DFT results

Within LAK on r2SCAN geometries, a Ga atom (neighbours O at 1.91, 1.93, 1.96 and 2.17 Å; H at 1.67 Å; nearest metal Ga at 3.10 Å; 1.67 Å from the defect) at an O vacancy holding one H (charge +1; as H on metal; the missing O was bonded to 1 In, 1 Ga and 1 Zn; nearest metals Ga at 2.0 Å, In at 2.3 Å, Zn at 2.5 Å, Ga at 2.8 Å and Ga at 3.2 Å) in InGaZnO4 in the amorphous phase (remark: such values missed their lab check; a learned potential made the glass) is found to have a ⁷¹Ga quadrupole coupling C_Q (eQV_zz/h) of -21.6 MHz and an EFG asymmetry parameter η of 0.24.